{"formula": "CdHgZn5Te7", "sg": "R3m", "xc": "DFT-HSE06", "formation energy from the elements [eV/atom]": -0.55}
{"formula": "calcium platinum oxide (Ca3PtO4)", "sg": "I4/mmm, tetragonal", "xc": "DFT-PBEsol", "formation energy from the elements [eV/atom]": -2.28}
{"formula": "Ba4As", "sg": "Pm-3m", "xc": "DFT-r2SCAN", "formation energy from the elements [eV/atom]": -0.58}
{"formula": "PtCuIn4", "sg": "I422", "xc": "DFT-HSE06", "remark": "doubtful: it includes the strain energy of another functional's geometry", "formation energy from the elements [eV/atom]": -0.31}